r2SCAN predicts that Zr2TiPdSi4 (No. 6) ((001) in-plane biaxial strain of -3.6%) has a density of states within about 0.2 eV of the Fermi level of 0.463 states/eV per atom.
SCAN predicts that L12 Ag3In (at 20 gigapascals) (remark: doubtful) has a density of states within about 0.2 eV of the Fermi level of 0.243 states/eV per atom.
rev-vdW-DF2 gives SiSbCl (P3m1) (remark: doubtful) a density of states within about 0.2 eV of the Fermi level of 0.243 states/eV per atom.
r2SCAN gives Fe3SeO6 (No. 146) (at the lattice parameters of Fe3SO6) (remark: doubtful: the average over energy may be far from the value at the Fermi level itself, and can even change the other way) a density of states within about 0.2 eV of the Fermi level of 0.699 states/eV per atom and a spin polarisation near the Fermi level of -37.13 %.